ErSiO (R-3m)
functional: DFT-r2SCAN
LTC in the direction of easiest heat flow at 300 K from the phonon Boltzmann equation at the r2SCAN level: 18.07 W/(m·K)

ordered AgGa0.5Al0.5S2 (I-4, no. 82)
functional: DFT-r2SCAN
LTC in the direction of easiest heat flow at 300 K from the phonon Boltzmann equation at the r2SCAN level: 1.04 W/(m·K)

monoclinic Cu2SiS3
functional: DFT-r2SCAN
LTC in the direction of easiest heat flow at 300 K from the phonon Boltzmann equation at the r2SCAN level: 5.05 W/(m·K)

barium copper selenide (BaCu2Se2) (Pnma, no. 62)
functional: r2SCAN+rVV10
LTC in the direction of easiest heat flow at 300 K from the phonon Boltzmann equation at the r2SCAN level: 1.02 W/(m·K)

lanthanum bismuth oxide (LaBiO4) (C2/c, no. 15)
functional: DFT-r2SCAN
LTC in the direction of easiest heat flow at 300 K from the phonon Boltzmann equation at the r2SCAN level: 5.42 W/(m·K)

scandium titanium oxide (Sc2Ti2O7) (C2/m, no. 12)
functional: DFT-r2SCAN
LTC in the direction of easiest heat flow at 300 K from the phonon Boltzmann equation at the r2SCAN level: 7.63 W/(m·K)

Ga2AlAsSe3 (P1), temperature: 300
functional: DFT-r2SCAN
LTC in the direction of easiest heat flow at 300 K from the phonon Boltzmann equation at the r2SCAN level: 10.69 W/(m·K)
Tr(κ_L)/3 of the isotopically pure material at 300 K (BTE, r2SCAN functional): 9.95 W/(m·K)
τ_4ph⁻¹/τ_tot⁻¹ for heat-carrying modes (r2SCAN-BTE, T = 300 K): 5.4 %
phonon mean free path at which the normalized cumulative κ_L reaches 0.5 (BTE with r2SCAN, T = 300 K): 110.8 nm
κ_ph,a (300 K, r2SCAN BTE): 9.35 W/(m·K)
b-axis κ_l at T = 300 K obtained by solving the BTE with the r²SCAN functional: 9.22 W/(m·K)

Zn2HfO4 (C2/m)
functional: DFT-r2SCAN
LTC in the direction of easiest heat flow at 300 K from the phonon Boltzmann equation at the r2SCAN level: 16.76 W/(m·K)